Computed values

a-InGaZnO$_{4}$, O atom (bonded to 2 In, 1 Ga and 1 Zn at 1.86 to 2.33 Å), defect-free, quenched sample 2 by r²SCAN (remark: such values missed their lab check; a learned potential made the glass) -> ¹⁷O quadrupole coupling constant (C_Q) 1.75 MHz, EFG tensor asymmetry 0.49